Simulation summary

- Sc4Se3S in Cmmm, neutral v_{Se} center (site 2 of 2), pure-element reservoirs, 32-atom supercell: r2SCAN+SOC (remark: doubtful: it includes the strain energy of another functional's geometry) formation energy 4.1 eV
- Ga2AlSb3 in Cm, neutral v_{Sb} center (next to 1 Al and 3 Ga), pure-element reservoirs, 36-atom supercell: r2SCAN+D3(BJ)+SOC (remark: doubtful: it includes the strain energy of another functional's geometry) formation energy 3.4 eV